Computed values

1. indium zinc oxide (amorphous, 1 In per 3 Zn), 19 O atoms (those within 4 Å of the defect) at an O vacancy holding one H (charge -1; as H on metal; the missing O was bonded to 4 Zn; nearest metals Zn at 1.3 Å, Zn at 1.7 Å, Zn at 1.7 Å, Zn at 2.8 Å and In at 3.3 Å): r2SCAN (remark: not checked against measurements; a learned potential made the glass; it may ionize in a larger cell; metals trap two of the electrons, and in HSE06 such forms are almost never as stable as charge +1; includes a lasting rearrangement of the glass; without the cell's charged background, about 0.2 eV higher per unit of positive charge) mean initial-state O 1s binding-energy shift (relative to the same atoms without the defect) -0.07 eV
2. alpha-Al2O3 [R-3c], Si on Al's site next to interstitial H, charge -1, spin 1/2, about C3 symmetry, nucleus: O with 1 Si at 1.80 Å and 3 Al at 1.87 to 1.96 Å, 1.8 Å from the atom with the most spin, mean of 3 alike: HSE06 net p spin on the atom (in its PAW sphere) 0.047 electrons
3. Al2O3 on Ge(001), Ge atom (bonded to 4 Ge at 2.44 to 2.47 Å; 7.6 Å into the Ge from the interface) in a stack: PBEsol ΔSCF on HSE06 geometries (remark: atoms' shifts narrowly missed their lab check; one small model of the interface) core-level Ge 2p binding-energy shift (relative to the mean line inside the Ge) 0.01 eV, initial-state part of the Ge 2p shift (relative to the mean line inside the Ge) 0.01 eV, final-state (screening) part of the Ge 2p shift (relative to the mean line inside the Ge) 0.00 eV
4. CH₂CHC(O)CHCCC* dissociation to CH₂CC(O)CHCCC* + H* at the (211) surface of iridium: rev-vdW-DF2 (remark: the barrier may be far too high, as the path may not begin at the reactant's lowest pose) C-H distance in the transition state (breaking bond) 1.44 Å, magnitude of the transition state's imaginary frequency (rigid slab) 673 cm-1, net Bader charge on the adsorbate in the transition state -0.85 e, zero-point correction to the forward barrier -0.15 eV
5. Ni₂Al₃ [P-3m1, No. 164], Nᵢ center: r2SCAN relaxation volume (180-site supercell) 7.1 Å³, distance from the defect atom to the nearest Al atom 1.86 Å, Bader charge of the N defect atom -2.33 e
6. InGaZnO₄ (amorphous, low density, 5.53 g/cm³), In atom (neighbours O at 2.07, 2.11, 2.13, 2.15 and 2.23 Å; nearest metal Ga at 3.20 Å; 2.54 Å from the defect) at an O vacancy (charge +1; the missing O was bonded to 3 In and 1 Ga; nearest metals Ga at 1.8 Å, In at 2.3 Å, In at 2.5 Å, In at 2.7 Å and Ga at 3.3 Å): r2SCAN (remark: a learned potential made the glass; this form is never the stable one in HSE06) net s spin on the atom (in its PAW sphere) 0.002 electrons, net p spin on the atom (in its PAW sphere) 0.001 electrons, net d spin on the atom (in its PAW sphere) 0.001 electrons
7. gaseous SiCl2(OH2), name: aquadichlorosilicon: binary-encounter-Bethe (BEB) theory on Hartree-Fock orbitals with an ωB97M-V threshold (remark: not checked against measurements) peak total electron-impact ionization cross section 11.6 Å², electron energy at the peak of the ionization cross section 70 eV
8. C₂H₆ on the (10-15) surface of ruthenium: rev-vdW-DF2 (remark: this method missed its lab check on binding energies) harmonic free energy of adsorption at 10 Pa (200 °C) 0.53 eV, harmonic free energy of adsorption at 10 Pa (300 °C) 0.73 eV, harmonic free energy of adsorption at 10 Pa (400 °C) 0.94 eV
9. β-Si3N4(0001) with 6.0 NH2 and 6.0 NH per nm², reaction N-H* + N-HfCl3* → (N)2HfCl2* + HCl (later ligand exchange; following N-H* + HfCl4 → N-HfCl3* + HCl; the grafted Hf is bonded to one N and three NH2 of the surface), 1.50 nm² cell: HSE06-D3(BJ)//r²SCAN+rVV10 (remark: r2SCAN+rVV10 missed its lab check on barriers) activation barrier 1.25 eV, reverse barrier (from the adsorbed products) 0.10 eV, overall barrier (largest rise from any state to a later one, desorption included) 1.57 eV
10. the gas-phase dissociative electron attachment e⁻ + CaH → Ca + H⁻: CCSD(T)//ωB97X-D3(BJ) (remark: not checked against measurements) thermochemical threshold energy at 0 K 0.92 eV
11. free-standing (110) slab of tetragonal (P42/nmc) HfO₂ with 6 cation layers, indexed on a 3.6 × 3.6 × 5.2 Å cell, with 4 H2O taken up on each face per 26 Å² cell: one-shot HSE06 on r²SCAN+rVV10 orbitals and geometries (remark: the same calculation in r2SCAN+rVV10 missed its lab check) surface energy (mean of both faces, relative to the crystal and free H2O at 0 K) -0.79 J/m²
12. surface dissociation step AlCl₂I* + * → AlCl₂* + I* on Al/Sc-terminated Al₃Sc(111): harmonic transition-state theory on r²SCAN+rVV10//rev-vdW-DF2 (remark: the same calculation in rev-vdW-DF2 missed its lab check on barriers) log10 of the forward rate constant in s⁻¹ (200 °C) 11.5, log10 of the forward rate constant in s⁻¹ (300 °C) 11.7, log10 of the forward rate constant in s⁻¹ (400 °C) 11.8, log10 of the backward rate constant in s⁻¹ (300 °C, per site at unit coverages) 10.0, log10 of the reaction probability per collision from the gas (300 °C) 0.0